| compound | symmetry | case | theory | remark | ²⁷Al quadrupolar coupling constant [MHz] | atomic spin population (Voronoi partitioning) [electrons] |
|---|---|---|---|---|---|---|
| wurtzite AlN | P63mc | Ga on Al's site next to Zr on Al's site, charge 0, spin 1/2, about Cs symmetry, nucleus: Al with 4 N at 1.87 to 1.92 Å, 3.0 Å from the atom with the most spin | DD-PBE0 on HSE06 geometries | - | -2.68 | 0.013 |
| alpha-Al2O3 | - | Ir_i center, charge -2, spin 1/2, about C1 symmetry, nucleus: Al with 5 O at 1.80 to 2.20 Å, 2.29 Å from the atom with the most spin | DD-PBE0 on HSE06 geometries | a lower, rearranged state exists | -15.8 | 0.016 |